First-principles data

| compound | system | theory | remark | result |
|---|---|---|---|---|
| Si-rich hydrogenated amorphous silicon nitride (a-SiN:H, 13 at.% H, Si52N56H16 supercell) | reaction Si-N + HCl → Si-Cl + H-N of one molecule with one Si-N bond, at one 1.73 Å bond picked as typical, with the attacked Si bonded to 1 H, 2 N and 1 Si, and the leaving N to 3 Si at angles of 108° and 127° to the bond | r2SCAN on r2SCAN+rVV10 geometries | barely checked against measurements; the glass is a bond-switching model; probably about 0.2 eV too low, to judge by coupled cluster on molecules; the highest of 2 saddles; the attacked bond doesn't fully break; a higher saddle may lie on the way | TS energy (relative to the isolated molecule and bare glass) 1.63 eV; transition-state energy above the molecule's lowest state beside the bond 1.75 eV |
| Mn substituting for Ni at the coincidence interface of Si-terminated NiSi2(111) with O-terminated α-quartz SiO2(0001) | areal solute density 1/0.88 nm⁻², commensurate 7:4 surface cells, θ = 19.1°, ε(SiO2) = 2.4%, 2.4% | RPBE | the same calculation in r2SCAN missed its lab check; an idealized interface, with no sites tried inside the SiO2; the partner has distorted; the conductor would break within itself first; the bare oxygen-rich face may have a lower form | solute-induced change in the work of separation per solute atom in the Rice-Wang model, solute on the NiSi2 side after fracture (negative = embrittling) -0.02 eV |
| theta-TaN(0001) terminated by Ta | ordered monolayer of the thiol C10H5F17S (R-SH → RS* + ½ H2, R = 1H,1H,2H,2H-perfluorodecyl), molecules packed at 3.36 per nm², 1 to a cell | r2SCAN+rVV10 on rev-vdW-DF2 geometries | not checked against measurements | work function Φ of the uncoated substrate 5.25 eV |
| gas-phase conversion of BBr3 to BBr2NHC(CH3)3 via protonolysis by (CH3)3CNH2 with release of HBr | - | transition-state theory with Eckart tunneling on r2SCAN-D4//ωB97X-D3(BJ) | the same calculation in ωB97M-V missed its lab check on rates; overstated, as the saddle lies below the reactants | log10 of the bimolecular rate constant in cm³/(molecule·s) at 100 °C (high-pressure limit) -12.2; log10 of the bimolecular rate constant in cm³/(molecule·s) at 200 °C (high-pressure limit) -12.9; log10 of the bimolecular rate constant in cm³/(molecule·s) at 300 °C (high-pressure limit) -13.3; log10 of the bimolecular rate constant in cm³/(molecule·s) at 400 °C (high-pressure limit) -13.6 |